Calculated properties

## monoclinic MgO2V (space group C2/m), ε = +2% along [100], all other strain components zero
HSE06 results
calculated bandgap: 2.67 eV

## tetragonal Cd4S2SeTe (space group I-4m2), P = 1.5 GPa
BLYP results
calculated bandgap: 0.00 eV

## tetragonal GeK2MgSe4 (space group I-42m)
HSE06 results
calculated bandgap: 2.96 eV

## LaNiO2 (space group P4/mmm), -1.6% biaxial strain in the (001) plane
PBEsol results
calculated bandgap: 0.00 eV

## monoclinic Ag2BaSSeSiTe2 (space group Cm)
DD-RSH-CAM results
calculated bandgap: 1.86 eV

## orthorhombic Se2TeZn3 (space group Imm2)
HSE06 results
calculated bandgap: 2.10 eV

## rhombohedral Ge8LiMg3 (space group R-3m)
HISS results
calculated bandgap: 0.00 eV

## marcasite-type FeSe2 (space group Pnnm), P = 4 GPa
GLLB-SC results
calculated bandgap: 0.85 eV
lab value: FeSe2 (Pnnm) at ambient pressure: band gap = 0.9 eV

## trigonal AlPSi (space group P3m1), under uniaxial strain of -1.5% in the [0001] direction
GW (G0W0@r2SCAN) results
calculated bandgap: 1.82 eV

## cubic IrLiSnTi (space group F-43m)
DSH results
calculated bandgap: 1.67 eV

## AlN
HSE06 results
calculated bandgap: 5.63 eV
lab value: band gap = 6.0 eV (direct)

## orthorhombic As2B3Sb (space group Imm2), under uniaxial strain of -1.5% in the [010] direction
HSE06 results
calculated bandgap: 1.56 eV